According to ωB97M-V//r²SCAN+rVV10, the reaction Si-H* + HfCp(NMe2)3 → Si-NMe2* + HfH(C5H5)(NMe2)2 (ligand's swap with surface hydrogen) on Si(100)-(2×1), with one H on each dimer atom (1.18 nm² cell) (remark: not checked against measurements) has an adsorption energy before reaction (negative if bound) of -0.81 eV, a reaction energy (from the separated reactants to the separated products) of 0.24 eV, a reaction energy (from the separated reactants to the adsorbed products, before desorption) of -0.51 eV and a desorption energy of the gaseous product of 0.75 eV.
At the RPBE//r²SCAN+rVV10 level, the etch step (*O)2Si(OH)2 + HF(g) → (*O)2SiF(OH) + H2O(g) (HF replacing OH) on amorphous SiO2 with 4.1 OH per nm² (at a site where one Si atom starts bonded to O at 1.60, O at 1.63, O at 1.64, O at 1.64 Å, 1.45 nm² cell) (remark: not checked against measurements; one patch of a glass that a learned potential made; one site of one small amorphous model; the surface is metastable, as it has a lower form) shows an adsorption energy before reaction (negative if bound) of -0.35 eV, a reaction energy (from the separated reactants to the separated products) of -0.26 eV, a reaction energy (from the separated reactants to the separated products, at the best site found) of -0.41 eV, a reaction energy (from the separated reactants to the adsorbed products, before desorption) of 0.21 eV and a desorption energy of the gaseous product of -0.47 eV.